compound & space group & system & method & remark & result \\
\hline
YHg$_3$(0001) surface & P6$_3$/mmc & 9.7 Å film & r²SCAN+SOC & doubtful: it includes the strain energy of another functional's geometry & E$_{surf}$ 0.8 J m-2 \\
Mg$_3$Pd$_4$As & C2/m & - & DFT (r2SCAN) & - & volume per atom 16 Å3/atom \\
BaMgPdZn & R3m & - & r²SCAN+D3(BJ) & - & DOS within ~0.4 eV of E$_F$ 0.529 states/eV per atom \\
VSn$_2$S$_6$ & R-3 & nanosheet, 1 layer & r²SCAN+D3(BJ) & - & formation energy per atom -0.6 eV atom⁻¹ \\
Hf2Nb2C3 & P-1 & neutral Hf interstitial, 35-atom cell & HSE12s & - & DOS within ~0.4 eV of E$_F$ 0.275 states/eV per atom \\
lithium orthoniobate & P2/c & Pb replacing Li (Pb$_\text{Li}$) (site 2 of 3), 1 in 12 & DFT (r2SCAN) & - & total spin moment m$_s$ of the cell 1 μ_B; maximum site-projected spin moment 0.491 μ_B \\
PbSnSeTe & Pmm2 & - & r²SCAN+rVV10 & - & calculated energy gap between occupied and unoccupied states 0.019 eV \\
Zr$_2$BiO$_2$(1 0 1) surface & I4/mmm & 10.6 Å film & rMS-RPBEl & doubtful: it includes the strain energy of another functional's geometry & E$_{surf}$ 1.1 J m-2 \\